DFT results

At the PET-MAD, harmonic (on a structure that the potential relaxed and DFT didn't) level, Ba$_2$ThP$_2$S in P$\bar{3}$m1 shows a lowest Γ-point optical phonon frequency from a machine-learned potential (negative if imaginary) of 59 cm⁻¹, a highest zone-centre mode wavenumber from an ML force field neglecting LO/TO splitting of 266 cm⁻¹, a minimum phonon frequency over cell-doubling q-points with a machine-learned interatomic potential (negative values denote imaginary frequencies) of 33 cm⁻¹, a most negative phonon frequency (MLIP, 0 if no imaginary modes) of 0 cm⁻¹, a MLIP maximum phonon frequency of 266 cm⁻¹ and an average phonon frequency from a machine-learning interatomic potential of 142 cm⁻¹.
According to a learned potential, harmonic, on a structure that the potential relaxed and DFT didn't, CoAlSi in Pnma has a lowest Γ-point optical phonon frequency from a machine-learned potential (negative if imaginary) of 105 cm⁻¹, a highest zone-centre mode wavenumber from an ML force field neglecting LO/TO splitting of 458 cm⁻¹, a minimum phonon frequency over cell-doubling q-points with a machine-learned interatomic potential (negative values denote imaginary frequencies) of 72 cm⁻¹, a most negative phonon frequency (MLIP, 0 if no imaginary modes) of 0 cm⁻¹, a MLIP maximum phonon frequency of 474 cm⁻¹ and an average phonon frequency from a machine-learning interatomic potential of 287 cm⁻¹.
At the a learned potential, harmonic, on a structure that the potential relaxed and DFT didn't level, CsCuCd2Se3 in Ama2 (element: Cs) shows a lowest Γ-point optical phonon frequency from a machine-learned potential (negative if imaginary) of 30 cm⁻¹, a highest zone-centre mode wavenumber from an ML force field neglecting LO/TO splitting of 244 cm⁻¹, a minimum phonon frequency over cell-doubling q-points with a machine-learned interatomic potential (negative values denote imaginary frequencies) of 20 cm⁻¹, a most negative phonon frequency (MLIP, 0 if no imaginary modes) of 0 cm⁻¹, a MLIP maximum phonon frequency of 246 cm⁻¹ and an average phonon frequency from a machine-learning interatomic potential of 111 cm⁻¹.
According to a learned potential, harmonic, on a structure that the potential relaxed and DFT didn't, Cs$_2$PIF$_6$ in P312 has a lowest Γ-point optical phonon frequency from a machine-learned potential (negative if imaginary) of 27 cm⁻¹, a highest zone-centre mode wavenumber from an ML force field neglecting LO/TO splitting of 868 cm⁻¹, a minimum phonon frequency over cell-doubling q-points with a machine-learned interatomic potential (negative values denote imaginary frequencies) of -3 cm⁻¹ and a MLIP maximum phonon frequency of 905 cm⁻¹.